{"compound": "LiMnFeCl₆", "space_group": "C2, #5", "method": "r2SCAN+U", "max. AM spin splitting [eV]": 0.27, "average AM spin splitting [eV]": 0.036, "energy of the lowest non-altermagnetic order relative to the lowest altermagnetic order [meV per magnetic atom]": 9.0}
{"compound": "NaPr₂RuO₆", "space_group": "P2₁/c, #14", "method": "r²SCAN", "max. AM spin splitting [eV]": 0.13, "average AM spin splitting [eV]": 0.021, "energy of the lowest non-altermagnetic order relative to the lowest altermagnetic order [meV per magnetic atom]": 0.3}
{"compound": "β-Fe₂O(PO₄)", "space_group": "I4₁/amd, #141", "method": "r2SCAN+U", "max. AM spin splitting [eV]": 0.56, "average AM spin splitting [eV]": 0.206, "energy of the lowest non-altermagnetic order relative to the lowest altermagnetic order [meV per magnetic atom]": 25.6}
{"compound": "CoFeO(PO₄)", "space_group": "Pnma, #62", "method": "r2SCAN+U", "max. AM spin splitting [eV]": 0.14, "average AM spin splitting [eV]": 0.016, "energy of the lowest non-altermagnetic order relative to the lowest altermagnetic order [meV per magnetic atom]": 9.1}
{"compound": "V₃NF₅", "space_group": "Pmn2₁, #31", "method": "r²SCAN", "max. AM spin splitting [eV]": 0.14, "average AM spin splitting [eV]": 0.035, "energy of the lowest non-altermagnetic order relative to the lowest altermagnetic order [meV per magnetic atom]": 1.6}
{"compound": "AlV2O5", "space_group": "Fdd2", "method": "r2SCAN+U", "max. AM spin splitting [eV]": 0.57, "average AM spin splitting [eV]": 0.124, "energy of the lowest non-altermagnetic order relative to the lowest altermagnetic order [meV per magnetic atom]": 0.6}
{"compound": "perovskite CaTcO₃", "method": "r²SCAN", "max. AM spin splitting [eV]": 0.20, "average AM spin splitting [eV]": 0.023, "energy of the lowest non-altermagnetic order relative to the lowest altermagnetic order [meV per magnetic atom]": 26.2}
{"compound": "LaCuO₃", "space_group": "Imma, #74", "method": "r²SCAN", "max. AM spin splitting [eV]": 0.14, "average AM spin splitting [eV]": 0.025, "energy of the lowest non-altermagnetic order relative to the lowest altermagnetic order [meV per magnetic atom]": 75.0}